First-principles data

Q: What does HSE12 give for Y2Se2Te (Immm)?
A: The volume is 32.1 Å³/atom.

Task: estimate the Tersoff (force field) result for the Si7C (100) surface (I-42m) (5.2 Å slab).
Answer: surface energy 2.64 J/m²

Task: estimate the DFT (PBEsol) result for the AlCu2Co (11-20) surface (R3m) (5.2 Å slab).
Answer: surface energy 1.80 J/m²

Task: estimate the HSE06 hybrid DFT result for a free-standing 2D crystal of ordered W0.6Mo0.4S2.
Answer: computed largest spacing between adjacent energy levels near the Fermi level 2.272 eV and computed ε(lowest unoccupied) − ε(highest occupied) 2.272 eV